Computed values

Crystal & Symmetry & Case & Method & Remark & Result \\
\hline
C14H9I & Pnma & under 6 GPa & HSE06+D3(BJ) & doubtful: the cell isn't fully relaxed & calculated minimum direct energy gap 3.043 eV; harmonic mean of the directional hole effective masses 1.500 m₀ \\
Co2TiZr2Si3 & Cmc2_1 & -1% equibiaxial strain in (001) & r²SCAN+SOC & - & DOS within ~0.4 eV of EF 0.724 states/eV per atom \\
ZrAg3NaSe2S2 & Cmm2 & - & DFT-HSE06 & - & calculated minimum direct energy gap 2.672 eV; median energy of optical transitions 6.138 eV \\
SbAl4PAs4 & Imm2 & at 6 GPa & DFT-PBEsol & - & DOS within ~0.2 eV of EF 0.307 states/eV per atom \\
B2 ScAg & - & -0.5% equibiaxial strain in (001) & PET-OMat-S (machine-learned potential) & - & strain energy 0.155 meV/atom; average in-plane stress (tensile positive) -0.237 GPa \\
ZrSiS4 & I4_1/amd & under 4 GPa & DFT-PBEsol & - & cell volume per atom 19.9 A^3/atom \\
Zn5CaAs4 & P-3m1 & - & PET-MAD-S 1.6 (machine-learned potential) & - & cell volume per atom 19.6 A^3/atom \\
ScIn2AlGaN5 & Cm & - & DFT-HSE06 & - & calculated minimum direct energy gap 2.454 eV \\